Computed values

| Formula | Case | Functional | Remark | Result |
|---|---|---|---|---|
| polar o-phase (Pca21) ZrO$_{2}$ (010) film with 8 layers of metal ions and vacuum on both sides | bulk P along [001], 2 surface oxygen per face per 27 Å² cell replaced, each by 2 fluorine atoms | HSE06 on r²SCAN+rVV10 geometries | not checked against measurements; the k-mesh can miss a band edge | ionization energy averaged over both surfaces 8.58 eV; E$_{ea}$ averaged over the two sides 3.13 eV; computed VBM–CBM gap (counting any surface states) 5.45 eV |
| a free-standing (100) film of 4 cation layers cut from antipolar orthorhombic (Pbca) Hf0.5Zr0.5O2 | indexed on a 10.0 × 5.2 × 5.1 Å cell, Hf and Zr in alternate planes, bare | HSE06 on r²SCAN+rVV10 geometries | this method missed its lab check; the k-mesh can miss a band edge | E$_{vac}$ − E$_{VBM}$(bulk) averaged over both surfaces 8.59 eV |
| a free-standing (011) film of 3 cation layers cut from polar orthorhombic (Pmn21) HfO2 | indexed on a 3.4 × 5.1 × 3.8 Å cell, bare, faces named by its polarization as cut | r²SCAN+rVV10 | not checked against measurements; the film left that phase as it relaxed, and what it became depends on the search; the k-mesh can miss a band edge | ionization potential E$_{vac}$ − E$_{VBM}$ at the positively polarized surface 6.83 eV; ionization energy of the negative polar surface 6.83 eV; χ (P⁺ surface) 2.34 eV; electron affinity of the negative polar surface 2.34 eV; computed VBM–CBM gap (counting any surface states) 4.49 eV |